Computed values

1. ordered Mg0.4Cd0.6S in R3m, no. 160, Cu atom occupying a Mg lattice site (CuMg) (site 1 of 2), 1 out of 8: PBEsol total spin moment per cell 0.993 μ_B, maximum local spin moment 0.342 μ_B
2. Sc4HfCu5 in P4/mmm, no. 123, (1 1 0) facet, d_slab = 9.0 Å: PET-OMAD-S (machine-learned potential) E_surf 1.31 J/m2
3. Al6Ge5 in R-3c, no. 167, Ru atom occupying an Al lattice site (RuAl), 1 out of 24: SOGGA11 (remark: doubtful: it includes the strain energy of another functional's geometry) ΔE_sub 1.51 eV
4. CrCo2Ga in Fm-3m, no. 225, Mn atom occupying a Cr lattice site (MnCr), 1 out of 8: PBEsol ΔE_sub -0.47 eV
5. GaAl6As7 in R3, no. 146, Se atom occupying an As lattice site (SeAs) (site 1 of 3), 1 out of 28: SCAN calculated largest eigenvalue gap in the neighborhood of the Fermi level 1.720 eV, calculated HOMO-LUMO energy gap ΔE_HL 0.000 eV
6. TaMoCo4Pt2 in Amm2, neutral Ta-on-Pt antisite (site 1 of 2), 32-atom cell, from the pure elements: r2SCAN defect formation enthalpy ΔH_f 1.85 eV
7. Fe3Pt2Ni in P4/mmm, no. 123, (1 1 0) facet, d_slab = 5.6 Å: HSE06 magnetic moment per atom 1.88 Bohr magnetons per atom
8. BaZrO3 in R-3c, (11-20) surface, 5.9 Å film: PBEsol ionisation energy 4.84 eV
9. Ti12AgZn3 in P4/mmm, no. 123, Cu atom occupying a Zn lattice site (CuZn) (site 2 of 2), 1 out of 6: r2SCAN ΔE_sub 0.61 eV
10. ZrAsS in Immm, no. 71: r2SCAN-L DOS within ~0.2 eV of E_F 0.192 states/eV per atom
11. Co2Ni2Cu3 in R3m, no. 160: r2SCAN DOS within ~0.4 eV of E_F 0.737 states/eV per atom, spin polarization near the Fermi level -60.41 %, maximum local spin moment 1.875 μ_B
12. strontium thioaluminate (SrAl2S4) in I422, no. 97: r2SCAN harmonic average of the effective mass of holes over crystal directions 1.380 mₑ, G_H 25.52 GPa, modulus of elasticity (Hill average) 63.17 GPa, single-crystal elastic constant C11 60.11 GPa, single-crystal elastic constant C12 23.82 GPa, single-crystal elastic constant C13 19.86 GPa
13. BaRuCoO5 in C2/c, no. 15, (0 1 0) facet, d_slab = 9.3 Å: PBEsol magnetic moment per atom 0.25 Bohr magnetons per atom
14. CdHg2Zn3Se6 in Pmm2, no. 25, neutral Se vacancy defect (VSe) (site 3 of 6), supercell size: 24 atoms, reference: pure elements: r2SCAN defect formation enthalpy ΔH_f 1.70 eV
15. CoPt2Ni3 in P-3m1, (10-10) surface, 6.8 Å film: r2SCAN+rVV10 DOS within ~0.2 eV of E_F 0.933 states/eV per atom, spin polarization near the Fermi level -61.30 %, maximum local spin moment 2.193 μ_B
16. BaZn2Bi2 in I4/mmm, no. 139: r2SCAN DOS within ~0.4 eV of E_F 0.255 states/eV per atom
17. YbIn3, (111) film, film thickness ~8 Å: HSE06 vacuum work function 3.59 eV
18. MgCu2Zn4 in R-3m, no. 166: HSE06 (remark: doubtful: it includes the strain energy of another functional's geometry) E_form -0.07 eV per atom
19. rhombohedral barium bismuth oxide, (10-10) facet, d_slab = 7.1 Å: PBEsol CBM depth below vacuum 4.16 eV
20. Yb4Rh7Ge6 in Im-3m, no. 229: PBEsol (remark: doubtful) DOS within ~0.4 eV of E_F 3.194 states/eV per atom
21. Hf2ZrNi2Pd2As4 in Fmm2: PBEsol E_form -0.70 eV per atom
22. Sc5Sb3AsS in Imm2, no. 44: MACE-MPA-0 (machine-learned potential) polycrystalline transverse sound velocity 2.894 km s⁻¹, Debye characteristic temperature from elastic data 335.5 K
23. La3Pd4 in P21/m, neutral Pd vacancy (next to 6 La and 3 Pd), 28-atom cell: r2SCAN DOS within ~0.4 eV of E_F 0.609 states/eV per atom
24. TiIrCoSi in F-43m, Mg substituting for Ti, 25% Mg: PBEsol+SOC (remark: not the ground state) total spin moment per cell 5.945 μ_B, maximum local spin moment 1.186 μ_B, magnitude of the largest atomic orbital magnetic moment 0.015 μ_B
25. W2B3 in Imm2, neutral W vacancy (10-fold site), 25-atom cell, B-rich: PBEsol defect formation enthalpy ΔH_f 1.60 eV
26. Ca5Mg4Y in P4/mmm, no. 123, (1 0 1) facet, d_slab = 15.2 Å: PET-OMAD-S (machine-learned potential) E_surf 0.64 J/m2
27. CoPt2Cu2 in R3m, no. 160, (11-20) facet, d_slab = 8.0 Å: r2SCAN magnetic moment per atom 0.49 Bohr magnetons per atom
28. Sc5Sn3 in P63/mcm, neutral Sn vacancy, 32-atom cell: r2SCAN+SOC DOS within ~0.4 eV of E_F 0.780 states/eV per atom
29. CsK2ScP2O8 in P-3m1, no. 164, neutral interstitial H (H_{i}), supercell size: 28 atoms, reference: pure elements: SOGGA (remark: doubtful: it includes the strain energy of another functional's geometry) defect formation enthalpy ΔH_f 2.63 eV
30. GeSbTe3, sheet: HSE12 vacuum work function 5.16 eV
31. Ti3Nb3Ge2Si in P31m, no. 157, neutral Ti vacancy defect (VTi), 27-site supercell: MS-B86bl DOS within ~0.4 eV of E_F 0.457 states/eV per atom
32. ZrSe2I2 in C2/m, no. 12, sheet, thickness of 2 layers: HSE06+D3 CBM depth below vacuum 4.21 eV